{"compound": "SiO₂(101) surface in the α-cristobalite phase with a silanol number of 4.9 OH/nm² (single silanols)", "system": "etch step (*O)Si(CH3)3 + HF(g) + H2O(g) → *OH + H2O(g) + SiF(CH3)3(g) (HF breaking the last Si-O back bond, with H2O as the proton's relay), periodic slab with a lateral area of 1.63 nm²", "method": "transition-state theory on r²SCAN+rVV10", "remark": "this method missed its lab check on barriers", "log base 10 of the per-second reaction rate constant of the adsorbed species at 25 °C": -12.7, "log base 10 of the per-second reaction rate constant of the adsorbed species at 250 °C": -2.2, "log base 10 of the per-second reaction rate constant of the adsorbed species at 600 °C": 3.4}
{"compound": "β-Si3N4(0001) with 6.0 NH2 and 6.0 NH per nm²", "system": "etch step (*N)2(*NH)SiH + HF(g) → (*N)2SiHF···*NH2 (HF adding across the Si-N back bond (to *NH)), 1.50 nm² cell", "method": "transition-state theory on HSE06-D3(BJ)//r²SCAN+rVV10 with a ωB97M-V cluster correction", "remark": "r2SCAN+rVV10 missed its lab check on barriers; a higher saddle may lie on the way", "log base 10 of the per-second reaction rate constant of the adsorbed species at 25 °C": -9.3, "log base 10 of the per-second reaction rate constant of the adsorbed species at 250 °C": 0.2, "log base 10 of the per-second reaction rate constant of the adsorbed species at 600 °C": 5.2}
{"compound": "Ge(001) 2×1 surface without co-adsorbates", "system": "reaction F* + H* → HF(g) (recombinative desorption) at the two atoms of one dimer (Ge-F and Ge-H), 2.56 nm² slab cell", "method": "transition-state theory on rev-vdW-DF2//r²SCAN+rVV10", "remark": "r2SCAN+rVV10 missed its lab check on barriers", "log10(k/s⁻¹) at 300 °C": 0.7, "log10(k/s⁻¹) at 400 °C": 2.6, "log10(k/s⁻¹) at 500 °C": 4.0}